We ran r²SCAN+rVV10 on a film of TaP(101) on YScO₃(001) and found that its d_min (film–substrate) is 2.01 Å and its potential step due to the interface dipole is 1.41 eV.

We ran r²SCAN+rVV10 on Im-3m Cs(110) on P63/mmc Cr2AlC(10-10) and found that its ideal work of separation (W_sep) is 0.840 J/m², its d_min (film–substrate) is 3.10 Å and its contact potential Vc is -2.30 eV.

We ran r²SCAN+rVV10 with HSE06 band edges on a HfN(100)/ZrSe₃(001) Schottky contact (remark: this method failed a lab check: a barrier's change between two metals on one substrate) and found that its n-type barrier height is 0.120 eV and its p-type barrier height is 0.826 eV.

We ran r²SCAN with HSE06 band edges on the Ta₃Nb/a-HfO₂ interface (remark: a learned potential made the glass; doubtful) and found that its p-type barrier height is 4.14 eV.